{"compound": "ZrTiO4", "space_group": "I-4m2", "system": "(100) surface, 5.8 Å film", "method": "PBEsol", "average distance from each atom to its closest neighbor [angstrom]": 1.895, "geometric slab thickness excluding atomic radii [angstrom]": 4.851, "shortest interatomic contact [angstrom]": 1.749}
{"compound": "beta-GaAlO3", "system": "(100) facet, t_film = 5.8 Å", "method": "PBEsol", "average distance from each atom to its closest neighbor [angstrom]": 1.840, "geometric slab thickness excluding atomic radii [angstrom]": 4.038, "shortest interatomic contact [angstrom]": 1.822}
{"compound": "BaAl4", "space_group": "I4/mmm", "system": "(100) facet, t_film = 9.1 Å", "method": "PBE", "average distance from each atom to its closest neighbor [angstrom]": 2.862, "geometric slab thickness excluding atomic radii [angstrom]": 7.107, "shortest interatomic contact [angstrom]": 2.673}
{"compound": "SnGeSTe", "space_group": "Cm", "system": "(010) facet, t_film = 4.2 Å", "method": "PBE", "average distance from each atom to its closest neighbor [angstrom]": 2.613, "geometric slab thickness excluding atomic radii [angstrom]": 2.103, "shortest interatomic contact [angstrom]": 2.489}
{"compound": "CdCl2-type NiI2", "space_group": "R-3m", "system": "sheet, 4 layers", "method": "PBE+D3(BJ)", "remark": "not the ground state", "average distance from each atom to its closest neighbor [angstrom]": 2.712, "vertical height h between the lowest and highest atoms [angstrom]": 22.46, "avg. interlayer spacing [angstrom]": 6.478}
{"compound": "SrLi4CTe", "space_group": "R3m", "system": "(11-20) facet, t_film = 10.6 Å", "method": "PBE", "average distance from each atom to its closest neighbor [angstrom]": 2.351, "geometric slab thickness excluding atomic radii [angstrom]": 10.77, "shortest interatomic contact [angstrom]": 2.011}
{"compound": "InAl2SbAs2", "space_group": "Imm2", "system": "(100) facet, t_film = 10.5 Å", "method": "r2SCAN", "average distance from each atom to its closest neighbor [angstrom]": 2.514, "geometric slab thickness excluding atomic radii [angstrom]": 9.394, "shortest interatomic contact [angstrom]": 2.410}
{"compound": "Ag", "system": "(0001) film, about 12 Å thick, with Au for the outermost Ag", "method": "PBEsol", "average distance from each atom to its closest neighbor [angstrom]": 2.857, "vertical height h between the lowest and highest atoms [angstrom]": 9.366, "distance from a substituent to the closest unsubstituted atom of the slab [angstrom]": 2.886}